Computed values

* a-InGaZnO$_4$ (cooling rate 270 K/ps), Zn atom (with a share of the trapped electrons; neighbours O at 1.97, 2.13 and 2.17 Å; nearest metal In at 2.63 Å; 1.83 Å from the defect) at an O vacancy holding one H (charge -1; as H on metal; the missing O was bonded to 2 In, 1 Ga and 1 Zn; nearest metals Zn at 1.8 Å, In at 1.8 Å, Ga at 1.9 Å, In at 2.7 Å and Ga at 3.3 Å): r2SCAN (remark: such values missed their lab check; a learned potential made the glass; it may ionize in a larger cell; metals trap two of the electrons, and in HSE06 such forms are almost never as stable as charge +1; includes a lasting rearrangement of the glass) ⁶⁷Zn C_Q -16.9 MHz, η$_Q$ 0.54